PBEsol ΔSCF on r2SCAN+rVV10 geometries predicts that a surface Ir atom (bonded to 9 Ir, and to Mo of the adsorbate; 0.2 Å above the adsorbate-free surface's top heavy atom; one of 2 alike) beside the adsorbed product of the step MoCl4* → MoCl3* + Cl* (earlier: MoCl5 dissociates at its bond to Cl) on uncovered (111) face of iridium (θ = 0.98 nm⁻²) (remark: its lab check passed, but had no case like this; the product may have lower forms) has an Ir 4f7/2 binding energy (referenced to the Fermi level, calibrated to one measured line) of 60.64 eV and an Ir 4f7/2 chemical shift referenced to the substrate's own Ir 4f7/2 line of -0.17 eV.